Simulation summary

Compound; Symmetry; Method; Result
Mg₂Hg₂OF₆; #227; r²SCAN shifted to the HSE06 gap; "refractive index at long wavelengths 1.73; electronic permittivity 3.00; refractive index at 589 nm 1.77; Abbe number 26; onset of direct absorption at 1 per μm 4.42 eV; calculated onset above band gap 1.55 eV"
Cs₄CuSb₂Cl₁₂ layered double perovskite; -; r²SCAN+rVV10 shifted to the HSE06 gap; "refractive index at long wavelengths 2.20; electronic permittivity 4.82; refractive index at 589 nm 1.78; birefringence at long wavelengths 0.504; birefringence at 589 nm 1.742; onset of direct absorption at 1 per μm 1.51 eV"
Ag₄CuCl₅; #160; r²SCAN+rVV10 shifted to the HSE06 gap; "refractive index at long wavelengths 1.98; electronic permittivity 3.90; refractive index at 589 nm 2.13; birefringence at long wavelengths 0.155; birefringence at 589 nm 0.434; onset of direct absorption at 1 per μm 1.87 eV"
MgAl₂H₈; #164; r²SCAN+rVV10 shifted to the HSE06 gap; "refractive index at long wavelengths 1.68; electronic permittivity 2.81; refractive index at 589 nm 1.71; birefringence at long wavelengths 0.019; birefringence at 589 nm 0.021; Abbe number 28"
Ra₃Mn₂O₈; #166; r²SCAN+U shifted to the HSE06 gap; "refractive index at long wavelengths 2.00; electronic permittivity 4.00; refractive index at 589 nm 2.06; birefringence at long wavelengths 0.030; birefringence at 589 nm 0.034; Abbe number 22"
K₂CeScTe₄; #10; r²SCAN+rVV10 shifted to the HSE06 gap; "refractive index at long wavelengths 2.42; electronic permittivity 5.87; refractive index at 589 nm 2.64; birefringence at long wavelengths 0.186; birefringence at 589 nm 0.293; onset of direct absorption at 1 per μm 2.93 eV"
TlBi₂O₄Cl; #123; r²SCAN shifted to the HSE06 gap; "refractive index at long wavelengths 2.30; electronic permittivity 5.29; refractive index at 589 nm 2.40; birefringence at long wavelengths 0.093; birefringence at 589 nm 0.090; onset of direct absorption at 1 per μm 3.00 eV"
ordered Mg₀.₅Cd₀.₅Te; #115; r²SCAN+rVV10 shifted to the HSE06 gap; "refractive index at long wavelengths 2.46; electronic permittivity 6.04; refractive index at 589 nm 2.69; birefringence at long wavelengths 0.001; birefringence at 589 nm 0.008; onset of direct absorption at 1 per μm 2.40 eV"